Simulation summary

Calculations on a neutral As-on-Ti antisite in TiCrAs [P-62m] (27-atom cell, from the pure elements) with HSE06 (remark: doubtful: it includes the strain energy of another functional's geometry) yield an energy of formation of -1.48 eV.
With HSE06, we obtain for the (110) facet of monoclinic V6C5 [C2/m] (8.4 Å film) a DOS near EF (about ±0.2 eV) of 0.391 states/eV per atom.
With r2SCAN+D3(BJ), we obtain for a 2D sheet of GaSe2 [P-1] (4 layers) an ionization potential of 4.91 eV.
Calculations on the (110) facet of AgGaOS [P2_1/c] (9.2 Å film) with PBEsol yield an ionization potential of 5.95 eV.
Calculations on a (100) film of TiNiSi2 (about 11 Å thick (on the ordered crystal's own axes), with Zr for the outermost Ti) with rev-vdW-DF2 yield an E_vac − EF of 4.42 eV.
Calculations on the (110) facet of Au [C2/m] (9.9 Å film) with PBEsol yield a DOS near EF (about ±0.4 eV) of 0.295 states/eV per atom.
Calculations on neutral Se on the S site (Se(S)) in Mg3CdS2Se2 [Cmm2] (32-atom cell) with HSE06 yield a calculated max. energy gap near EF of 3.192 eV and a calculated electronic gap between occupied and empty levels of 3.192 eV.
With r²SCAN, we obtain for the (10-10) facet of CdZn2Se3 [P31m] (12.2 Å film) a CBM depth below vacuum of 3.89 eV.
With r²SCAN, we obtain for Co substituting for Si in Fe5Si3 [P63/mcm] (1 in 12) (remark: doubtful: the cells may differ in a second way, such as a distortion that only some of them made, so their differences needn't come from the stated change) a ΔE_sub of 0.67 eV.
Calculations on the (11-20) facet of YTlSeTe [P-6m2] (8.4 Å film) with r²SCAN yield an ionization potential of 4.83 eV.
Calculations on neutral W on the Mo site (W(Mo)) in TaW6Mo [P4/mmm] (32-atom cell) with HSE06 yield a DOS near EF (about ±0.4 eV) of 0.301 states/eV per atom.
Calculations on ZrMoN2 [Pnma] with TM yield a DOS near EF (about ±0.4 eV) of 0.306 states/eV per atom.
Calculations on SrScAgSe3 [Cmcm] with r²SCAN yield a heat of formation of -1.61 eV atom⁻¹.
Calculations on a neutral Ag vacancy (V(Ag)) in CoAg3C6N6 [P-31m] (32-atom cell) with PBEsol yield a calculated max. energy gap near EF of 3.243 eV and a calculated electronic gap between occupied and empty levels of 0.025 eV.
With LDA, we obtain for Mn3Fe [P63/mmc] (remark: doubtful: it includes the strain energy of another functional's geometry) a heat of formation of -0.09 eV atom⁻¹.
With r²SCAN, we obtain for a Ca atom occupying an In lattice site (Ca(In)) in Ni3Sn-type Ti3In (1 in 6) a DOS near EF (about ±0.4 eV) of 1.163 states/eV per atom.
Calculations on neutral Ga on the S site (Ga(S)) in a sheet of Ga2TeS (48-atom cell, from the pure elements) with PET-MAD-S 1.6 (machine-learned potential) yield an energy of formation of 2.45 eV.
Calculations on a H atom occupying an O lattice site (H(O)) (3-fold site) in M-type YTaO4 (1 in 16) with HSE06 yield an a of 6.891 angstrom, a lattice parameter b of 10.92 angstrom, a cell parameter along the c axis of 5.060 angstrom, a mean nearest-neighbor distance dNN of the dopant site of 1.889 angstrom and a per-atom volume change ΔV/V0 of -0.383 %.
With HSE06+D3(BJ), we obtain for a Ga atom occupying a Pd lattice site (Ga(Pd)) in PdNb2S4Se2 [C2/m] (1 in 5) a ΔE_sub of 0.60 eV.
Calculations on neutral Pb on the Ca site (Pb(Ca)) in Sr2CaPbS4 [P2/m] (32-atom cell) with PBEsol yield a calculated max. energy gap near EF of 2.232 eV and a calculated electronic gap between occupied and empty levels of 2.232 eV.
Calculations on the (110) facet of LaScPd2 [P4/mmm] (11.9 Å film) with r2SCAN+SOC yield an E_vac − EF of 2.89 eV.
Calculations on Tl4ZrTe4 [C2/m] with HSE06 yield a mean atomic volume of 35.5 Å³/atom.
With HSE06, we obtain for an In atom occupying a Zn lattice site (In(Zn)) in Hf3Pd3Zn2 [P6_3/mcm] (1 in 8) a ΔE_sub of -0.13 eV.
With rVV10, we obtain for WSnS2Te2 [Cm] a mean atomic volume of 26.5 Å³/atom.